DFT results

With r2SCAN meta-GGA, we obtain for the (0 0 1) facet of yttrium aluminum selenide Y4AlSe3 (space group No. 139) a surface energy σ of 0.69 J/m^2. With r2SCAN meta-GGA, we obtain for the Bi16SiO19(SO3)7 (1 0 0) surface (space group No. 1) (remark: may be polar) a surface energy σ of 0.52 J/m^2. With r2SCAN meta-GGA, we obtain for the G-phase Zr6Ni16Si7 (2 1 1) surface (no spin) a surface energy σ of 2.51 J/m^2. With r2SCAN meta-GGA, we obtain for the Sr2ZnGe2O7 (1 0 1) surface (space group No. 113) a surface energy σ of 0.89 J/m^2.